r2SCAN+rVV10 run on WS2 (4 ML, layer sequence AbA BcB CbC BaB), stacking notation starts at the bottom, capitals mark anions (remark: not checked against measurements) finished: theoretical band gap = 1.29 eV
B3LYP-D4/C-PCM run on the second intermediate in the aqueous cleavage of the Si-N bond of SiH2(NH2)-NHSiH3 (a cluster model of hydrogen-rich nitride or polysilazane) by H3PO4, 3 further explicit waters, etchant at 1 mol/L, associative path; at this point: adduct finished: internuclear distance of the scissile Si–N bond to the leaving group = 2.007 Å, d(Si–O) of the new bond = 1.667 Å, angle between the newly formed bond and the leaving-group bond = 90 deg
rev-vdW-DF2 run on reaction Ti(C2H4)F3* → TiF3* + C2H4* on Al-terminated γ-TiAl(110) (remark: this method missed its lab check) finished: activation energy from the adsorbed reactant = 0.81 eV
PBE0-D3(BJ)/SMD//B3LYP-D4 run on the aqueous cleavage of the Si-O bond of Si(OH)3-OSi(OH)3 (a cluster model of SiO2) by HF2⁻, 4 further explicit waters, etchant at 1 mol/L, associative path (remark: this method missed its lab check) finished: ΔG‡ at 25 °C (maximum rise in G from the reactants or any prior minimum) = 49.0 kJ/mol, base-10 logarithm of the per-bond Eyring rate in s⁻¹ at 25 °C and an etchant concentration of 1 mol L⁻¹ = 4.2
r2SCAN+rVV10 run on non-polar orthorhombic (Pbcn) Hf0.5Zr0.5O2 with Ge on 37.5% of the cation sites, stress-free, one quasi-random Ge12Hf10Zr10O64 cell finished: average QTAIM atomic charge of Ge = 2.54 e, average QTAIM atomic charge of Hf = 2.73 e, average QTAIM atomic charge of Zr = 2.69 e, average QTAIM atomic charge of O = -1.32 e
PBEsol ΔSCF on r2SCAN+rVV10 geometries run on a-Al2O3 with OH coverage of 7.2 nm⁻², surface O atom (bonded to H and Al, and to Si of the adsorbate; 0.3 Å below the adsorbate-free surface's top heavy atom) beside intact adsorbed SiH2, adsorbed at a surface density of 0.90 × 10¹⁴ per cm² (remark: its lab check passed, but had no case like this; one small patch, and a learned potential made the glass; the surface is metastable, as it has a lower form; at best metastable, as a reacted form is lower; a bond of the surface opens) finished: O 1s BE (vs. E_vac of the adsorbate-free surface, one-point calibration to experiment) = 538.41 eV, binding energy offset of the oxygen 1s photoemission peak from the substrate's own peak = 2.36 eV
r2SCAN+rVV10 run on CoCp(CO)2 adsorbed on bare Cu(111), undissociated, 1.14 molecules/nm² finished: closest bonding distance of adsorbate Co to surface Cu = 2.69 Å, closest bonding distance of adsorbate C to surface Cu = 2.00 Å, maximum adsorption-induced Co–C bond length change = 0.112 Å, maximum adsorption-induced C–O bond length change = 0.022 Å, largest change in carbon-carbon bond length on adsorption = -0.018 Å
r2SCAN run on low-density non-crystalline InGaZnO4 (mass density 5.24 g/cm³), O atom (bonded to 1 In and 2 Ga; 3.05 Å from the defect) at interstitial H (charge -1; as H on metal; nearest metals Zn at 1.7 Å, Zn at 1.8 Å, In at 3.1 Å, In at 3.4 Å and Zn at 3.7 Å) (remark: such values missed their lab check; a learned potential made the glass; the structure isn't a minimum in HSE06; usually not the lowest form at this charge; includes a lasting rearrangement of the glass) finished: ¹⁷O quadrupolar coupling constant C_Q = 5.14 MHz, ηQ = 0.67
r2SCAN run on amorphous indium-zinc oxide (1:5 In:Zn), Zn atom (bonded to 4 O; 3.29 Å from the defect) at interstitial H (charge -1; as a hydroxyl; nearest metals Zn at 2.4 Å, Zn at 2.5 Å, Zn at 2.5 Å, Zn at 2.6 Å and Zn at 2.7 Å) (remark: not checked against measurements; a learned potential made the glass; metals trap two of the electrons, and in HSE06 such forms are almost never as stable as charge +1; includes a lasting rearrangement of the glass; without the cell's charged background, about 0.2 eV higher per unit of positive charge; with the core hole its sign may differ) finished: ΔEB(Zn 1s, initial state) with respect to the pristine-film Zn average = -0.46 eV, initial-state Zn 1s core-level binding energy shift relative to the same atom in the defect-free structure = 0.06 eV
r2SCAN+rVV10 run on (100) crystal plane of beta-phase ZrF4, as a surface, ligand transfer F* + TiCl4 → Cl* + TiFCl3, which hands Cl to a top Zr atom (originally bonded to 6 F), surface unit cell of 1.54 nm² finished: bond distance of the new Cl–Zr bond in the final state = 2.32 Å
rev-vdW-DF2 run on Ru substituting for one Al atom in the outermost atomic layer of Al-terminated Al3Ti(110) (remark: this method missed its lab check on pure metals) finished: reaction energy ΔE for host + Ru(s) → Ru-substituted host + Al(s) = 0.77 eV, E_seg (vs. equivalent site 5.4 Å deep, negative when this site is preferred) = 0.42 eV
r2SCAN on r2SCAN+rVV10 geometries run on free-standing (100) slab of polar orthorhombic (Pca21) Hf0.5Zr0.5O2 with 6 cation layers, polar axis c, Hf and Zr in alternate planes, 1×2 cell, bare, doped with 1 Ti for Hf per 51 Å² cell, dopants in the outermost cation layer at the face with the lower vacuum level before doping (remark: the same calculation in r2SCAN+rVV10 missed its lab check; the doped film is only metastable with the dopants in the middle) finished: dopant segregation energy from the center of the film (negative when segregation is favored) = -0.622 eV per Ti
r2SCAN+rVV10 run on bare molybdenum(110), reaction C4H7O* + H2O → butanal + OH* at a full inhibitor layer of butanal (bound by butanal → C4H7O* + ½ H2; 5.9 per nm²), 1.54 nm² surface unit cell (remark: this method missed its lab check on layers' densities and losses; the reference surface relaxed to a lower form) finished: adsorbed-product state energy with respect to the isolated reactants = -0.67 eV, ΔE_rxn (separated reactants → separated products) = 0.09 eV, reaction energy from the separated reactants to the separated products, with the surface annealed = -0.05 eV, energy required to desorb the gaseous product = 0.75 eV
one-shot HSE06 on r2SCAN+rVV10 orbitals and geometries run on free-standing wz-GaN(0001) (bulk space group P6_3mc, thickness of 4 cation layers), 2×2 surface unit cell (35 Å²) with 3 each of OH⁻ and H⁺ adsorbed on the positive and negative sides, respectively (remark: not checked against measurements) finished: surface energy per unit area (mean of both faces, relative to the crystal and free H2O at 0 K) = 0.29 J m⁻², 0 K formation energy E_form relative to wurtzite bulk (P63mc) and H2O(g) = 79.2 meV per cation
PBE0-D3(BJ)//ωB97X-D3(BJ) run on gas-phase ligand exchange Ru(CH3)Cp(CO)2 + BH3 → RuHCp(CO)2 + BH2CH3 (remark: not checked against measurements) finished: ΔH‡ (298 K, singlet path, vs. separated reactants) = 68.8 kJ/mol
rev-vdW-DF2//r2SCAN+rVV10 run on NiSi (bare (010) surface, Pnma, b = shortest axis), etch step HBr(g) → Br (on 2 Ni and 1 Si) + H (on 1 Si) (HBr breaking its H-Br bond), surface unit cell of 1.13 nm² (remark: not checked against measurements; the surface is metastable, as it has a lower form) finished: ΔE_ads before reaction (negative if bound) = -0.30 eV, energy change from the separated reactants to the product = -1.75 eV
rev-vdW-DF2//r2SCAN+rVV10 run on Ir(111) with an adatom, reaction Ir* + HCOOH(g) → Ir(HCOO)* + 0.5 H2(g) at the added Ir atom (originally bonded to 3 Ir), surface unit cell of 1.59 nm² (remark: not checked against measurements; its electronic state is in doubt) finished: ΔE of ligand uptake = -1.41 eV
CCSD(T)//ωB97X-D3(BJ) run on gaseous S(NH2)2, name: diamidosulfur (remark: not checked against measurements) finished: vertical ionization potential = 9.20 eV, AIE = 8.14 eV
r2SCAN run on monoclinic HfO2 (P21/c), C-H pair (C_O–H_i), O site with 3 Hf ligands, mean bond length 2.08 Å, net spin moment 0 μB when the charge is +1 and 1 μB when it is 0 (remark: it has rearranged away from the named sites; a lower electronic state was found; one charge is never the lowest (negative U); such values missed their lab check) finished: reorganisation energy λ for q = +1, starting at the q = 0 equilibrium geometry = 1.96 eV
HSE06 run on V_O defect in the interface region of a-Hf0.5Zr0.5O2 on a-SiO2, site in the amorphous Hf0.5Zr0.5O2 film, 2.7 Å off interface 1, bonds to 2 hafnium and 1 zirconium (remark: one site in one model; the glass itself may hold the carrier; includes a wider rearrangement of the stack; not converged with the cell's size; a lower structure may be missing; this method missed its lab check; includes rebonding) finished: mass-weighted atomic displacement on charge capture or emission, ΔQ (+2/0) = 31.9 amu^½ Å
ωB97X-D3(BJ) run on gaseous CH3SiCl(CH3)SiCl2CH3 finished: molecular dipole moment = 1.91 D
DD-PBE0 on HSE06 geometries run on monoclinic Ga2O3, Si-O pair (Si_Ga–O_i), charge 0, spin 1/2, on the Ga site with 4 O at a mean 1.84 Å, about C1 symmetry, nucleus: O with 3 Ga at 1.81 to 1.94 Å, 4.43 Å from the atom with the most spin (remark: this charge is never the stable one) finished: ¹⁷O isotropic hyperfine coupling constant = -11.1 MHz, anisotropic part b of the ¹⁷O hyperfine interaction (A∥ = a_iso + 2b) = -2.92 MHz, ¹⁷O CQ = 6.47 MHz, ∫(ρ↑ − ρ↓) dV over the atom's Voronoi cell = 0.016 electrons
harmonic transition-state theory on RPBE//rev-vdW-DF2 run on reaction BC* → B* + C* on Al/Sc-terminated Al3Sc(111) (remark: the surface itself rearranges; an adsorbed atom has sunk below the surface) finished: log₁₀(k_−1/s⁻¹), reverse step, per site with θ = 1 for each reacting adsorbate, T = 300 °C = 6.6
r2SCAN+rVV10 run on Si(100)-(2×1) with two F atoms per dimer, one at each end, surface Si atom (bonded to F and 2 Si, and to O of the adsorbate; 1.4 Å below the adsorbate-free surface's top heavy atom) beside reacted CoCp(CO)2 (inserted into a surface Si-Si bond), adsorbed at a surface density of 0.85 × 10¹⁴ per cm² (remark: other products may be lower) finished: d_Si-F = 1.60 Å, min. Si-Si bond distance = 2.32 Å, longest Si–Si bond length = 2.36 Å, length of the Si-O bond to the adsorbed species = 1.64 Å
transition-state theory on optB88-vdW//r2SCAN+rVV10 run on bare tungsten(110), tetrakis(dimethylamido)hafnium adsorbed on a full inhibitor layer of ethanol (bound by EtOH → C2H5O* + ½ H2; 6.7 per nm²), 1.48 nm² surface unit cell (remark: not checked against measurements; with estimated vibrations) finished: log10 of the molecular desorption rate constant in s⁻¹ at 150 °C = 9.4, log10 of the molecular desorption rate constant in s⁻¹ at 250 °C = 11.3, log10 of the molecular desorption rate constant in s⁻¹ at 350 °C = 12.5
HSE06 run on diamond-cubic Ge (Fd-3m), N on a lattice site (N_Ge) (remark: a further charge may be stable; this method missed its lab check) finished: highest stable charge q = 0.00 e, lower end of the stable charge-state range = -1 e
PBEsol ΔSCF on r2SCAN+rVV10 geometries run on bare (110) face of NiAl, Cl atom (bonded to W, and to Al of the surface; one of 4 alike) of intact adsorbed WCl5, adsorbed at a surface density of 1.08 × 10¹⁴ per cm² (remark: its lab check passed, but had no case like this) finished: Cl 2p3/2 BE (vs. EF, one-point calibration to experiment) = 198.65 eV
transition-state theory on r2SCAN+rVV10 (no better than guessing on published processes) run on bare Ru(0001) versus amorphous SiO2 with 4.1 OH per nm², initial uptake of RuO4 after the inhibitor C6H6 (100 Pa; a full layer wherever it stays), precursor at 10 Pa (remark: this method missed its lab check on sticking probabilities; first steps on ideal surfaces, not a film's selectivity; one patch of a glass that a learned potential made; the limits are for a further step that takes 1 s or no time; the slab has a lower form; this approach missed its lab check on selectivity; uptake on Ru(0001) may be too high) finished: lower limit of log10 of the uptake-rate ratio Ru(0001)/SiO2 at 150 °C = 11.3, lower limit of log10 of the uptake-rate ratio Ru(0001)/SiO2 at 250 °C = 10.0, upper bound of log_10(r_Ru(0001)/r_SiO2), r = uptake rate, at 150 °C = 23.4, upper bound of log_10(r_Ru(0001)/r_SiO2), r = uptake rate, at 250 °C = 22.0
PBEsol on HSE06 geometries run on alpha-quartz SiO2 (P3221), P on Si's site next to interstitial O, charge 0, spin 1/2, about C2 symmetry, nucleus: Si with 4 O at 1.61 to 1.62 Å, 3.26 Å from the atom with the most spin, mean of 2 alike finished: ∫(ρ↑ − ρ↓) dV over the atom's Voronoi cell = 0.000 electrons
r2SCAN+rVV10 run on single Cr atom on suspended single-layer 1T-SnS2 with one V_S in the top face, landing site when arriving from above (remark: this method missed its lab check) finished: height above the mid-plane of the sheet = 0.87 Å
a collision-limit estimate on ωB97M(2)//PBE0-D3(BJ) run on gas-phase reaction AlMeCl2(NCMe) → AlMeCl2 + MeCN, NCMe: acetonitrile (remark: not checked against measurements) finished: log10 of the upper limit to the high-pressure-limit rate constant (s⁻¹) at 200 °C = 6.3, log10 of the upper limit to the high-pressure-limit rate constant (s⁻¹) at 300 °C = 8.2, log10 of the upper limit to the high-pressure-limit rate constant (s⁻¹) at 400 °C = 9.5
optB86b-vdW on r2SCAN geometries run on cubic CTi (Fm-3m), vacancy-mediated Ag diffusion, C-site substitutional–vacancy pair, vacancy also on the C site (remark: not checked against measurements) finished: binding energy of the solute–vacancy pair (positive values mean binding) = 0.12 eV